r2SCAN predicts that a (001) slab of tetragonal CaBeSi [I4₁md] has a γ_surf of 1.2 J/m².
r²SCAN+rVV10 gives a (110) slab of cubic ThNH [F4̄3m] a γ_surf of 1.4 J/m².
r2SCAN gives a (001) slab of orthorhombic BaPtCd [Pnma] a γ_surf of 0.7 J/m².
PBE gives a (011) slab of orthorhombic LaRuB₂ [Pnma] a γ_surf of 1.2 J/m².
r2SCAN gives a (211) slab of cubic BeAl₂O₄ [Fd3̄m] a γ_surf of 2.1 J/m².
r²SCAN+rVV10 predicts that a (0001) slab of trigonal MgSnCl₆ [P312] has a γ_surf of 0.1 J/m².
r2SCAN predicts that a (0001) slab of hexagonal CsIrGe [P6₃/mmc] (alt. termination) has a γ_surf of 0.7 J/m².
r²SCAN+rVV10 gives the (001) surface of CsAuGa2Al4 [P4/mmm] (another cut) a γ_surf of 0.7 J/m².
r2SCAN gives the (103) surface of ThFe2Si2 [I4/mmm] (no spin) a γ_surf of 1.9 J/m².
r²SCAN+rVV10 gives a (041) slab of orthorhombic WP₂ [Cmc2₁] a γ_surf of 2.1 J/m².
r2SCAN predicts that a (201) slab of cubic TaON [P2₁3] (remark: perhaps lowered by a distortion) has a γ_surf of 1.0 J/m².
r²SCAN+rVV10 gives a (101̄0) slab of hexagonal Ba₃AsN [P6₃/mmc] a γ_surf of 0.5 J/m².
r2SCAN predicts that a (112̄0) slab of hexagonal Ni₃GaSb [P6̄m2] (without spin polarization) has a γ_surf of 1.5 J/m².
r²SCAN+rVV10 gives a (111) slab of tetragonal YH [P4₂/mmc] a γ_surf of 1.4 J/m².
r2SCAN predicts that a (001) slab of orthorhombic Sr₂ScRh₃ [Immm] has a γ_surf of 0.4 J/m².
r2SCAN predicts that a (111) slab of cubic Laves phase SrPd₂ has a γ_surf of 1.0 J/m².
PBE predicts that a (110) slab of CuAl2-type Zr₂Rh has a γ_surf of 1.7 J/m².
r2SCAN predicts that the (11-20) surface of PrPd2H2 [P6/mmm] has a γ_surf of 1.0 J/m².
r2SCAN gives a (310) slab of inverse perovskite Sc₃InN a γ_surf of 1.8 J/m².
PBE predicts that the (211) surface of Pt3Al [Pm-3m] has a γ_surf of 1.8 J/m².
r²SCAN+rVV10 gives a (211) slab of cubic perovskite SrSiO₃ a γ_surf of 0.8 J/m².
PBE gives a (110) slab of cubic LiPtGa₂ [Fm3̄m] a γ_surf of 0.8 J/m².
r2SCAN gives a (100) slab of half-Heusler MgNiBi (without spin polarization) a γ_surf of 1.1 J/m².
r2SCAN gives a (0001) slab of hexagonal BaPdAl [P6₃/mmc] a γ_surf of 0.8 J/m².
r2SCAN predicts that the (001) surface of BaGa2Si2 [I4/mmm] has a γ_surf of 0.5 J/m².
r2SCAN gives a (101) slab of tetragonal BaMg₂Si₂ [I4/mmm] a γ_surf of 0.9 J/m².
r²SCAN+rVV10 predicts that the (01-15) surface of LiMoN2 [R3m] has a γ_surf of 1.4 J/m².
PBE predicts that a (0001) slab of hexagonal BaAu [P6₃/mmc] has a γ_surf of 0.5 J/m².
PBE gives a (001) slab of orthorhombic ThSi [Pnma] a γ_surf of 1.1 J/m².
r2SCAN predicts that a (331) slab of cubic Ir₂CuAl [Fm3̄m] has a γ_surf of 2.5 J/m².
PBE gives a (112) slab of tetragonal Th₅GeS₄ [I4/mmm] a γ_surf of 0.9 J/m².
r2SCAN predicts that a (102) slab of monoclinic Ba₂AuAl [P2₁/m] has a γ_surf of 0.6 J/m².